First-principles data

| formula | symmetry | observed | functional | result |
|---|---|---|---|---|
| spinel Co2SiO4 | - | density 5.174 g/cm³ (spinel, from X-ray cell) | HSE06 | calculated smallest direct band-gap energy Eg,dir 3.62 eV; calculated density 5.17 g cm⁻³; decomposition energy (negative if stable) 38 meV per atom |
| irarsite (IrAsS) | P213, No. 198 | - | HSE06 | calculated smallest direct band-gap energy Eg,dir 2.89 eV |